DFT results

| Crystal | Space group | Case | experiment | Functional | Result |
|---|---|---|---|---|---|
| SnZn2Si2O8 | No. 12 | - | - | r2SCAN meta-GGA | length of lattice vector a 12.64 Å; lattice parameter b 2.999 Å; unit-cell parameter c 9.729 Å |
| MgV4AlC2 | P-6m2 | - | - | r2SCAN meta-GGA | length of lattice vector a 2.917 Å; unit-cell parameter c 13.57 Å |
| Sn4CuAu3 | No. 164 | Bi replacing Sn (site 1 of 4), 1 in 24 | - | r2SCAN meta-GGA | length of lattice vector a 4.320 Å; unit-cell parameter c 21.74 Å; mean dopant–neighbour distance over the 6 closest atoms 2.891 Å; relative variation of the volume per atom 0.634 % |
| Ru5Y6Mg | No. 12 | Pd replacing Ru (site 3 of 3), 1 in 10 | - | r2SCAN meta-GGA | length of lattice vector a 8.470 Å; lattice parameter b 14.60 Å; unit-cell parameter c 4.876 Å; mean dopant–neighbour distance over the 8 closest atoms 2.989 Å; relative variation of the volume per atom 0.694 % |
| In5Ga3P4As4 | R3m | Sb substituting for P (site 3 of 4), 1 in 12 | - | r2SCAN meta-GGA | length of lattice vector a 4.149 Å; unit-cell parameter c 81.59 Å; mean dopant–neighbour distance over the 4 closest atoms 2.700 Å; relative variation of the volume per atom 1.437 % |
| HgCdMgTe3 | No. 115 | - | - | r2SCAN meta-GGA | length of lattice vector a 4.636 Å; unit-cell parameter c 19.45 Å |
| ordered ZnS0.375Se0.375Te0.25 | No. 156 | - | - | r2SCAN meta-GGA | length of lattice vector a 4.013 Å; unit-cell parameter c 26.30 Å |
| PbTe2 | No. 205 | - | - | r2SCAN meta-GGA | length of lattice vector a 7.744 Å; ρ_calc 6.613 g cm⁻³; average nearest-neighbor distance ⟨d_NN⟩ 2.931 Å; shortest nearest-neighbor distance 2.758 Å |
| Cs3GeF7 | No. 127 | Ga replacing Ge, 1 in 4 | - | r2SCAN meta-GGA | length of lattice vector a 8.342 Å; unit-cell parameter c 6.254 Å; mean dopant–neighbour distance over the 6 closest atoms 1.903 Å; relative variation of the volume per atom -0.285 % |
| Ir3Si | No. 140 | Rh replacing Ir (13-fold site), 4.17% Rh | - | r2SCAN meta-GGA | length of lattice vector a 5.241 Å; unit-cell parameter c 7.977 Å; mean dopant–neighbour distance over the 13 closest atoms 2.732 Å; relative variation of the volume per atom -0.140 % |
| 6R-TaS2 | R3m | - | a = 3.34 Å (6R) | r2SCAN+D3(BJ) | length of lattice vector a 3.339 Å; unit-cell parameter c 35.81 Å |
| AlRh6V | No. 123 | - | - | r2SCAN meta-GGA | length of lattice vector a 5.358 Å; unit-cell parameter c 3.771 Å |